Simulation summary

At the HSE06 + Boltzmann transport with a constant mean free path level, BaNi2Al9 [P6/mmm] (r2SCAN structure) (remark: not checked against measurements) shows a transverse orbital magnetoresistance Δρ/ρ (averaged over three axes, with field times mean free path at 100 T nm) of 2.5 %, a transverse orbital magnetoresistance Δρ/ρ (averaged over three axes, with field times mean free path at 1000 T nm) of 54 %, a longitudinal orbital magnetoresistance Δρ/ρ (averaged over three axes, with field times mean free path at 100 T nm) of 1.1 % and a longitudinal orbital magnetoresistance Δρ/ρ (averaged over three axes, with field times mean free path at 1000 T nm) of 20 %.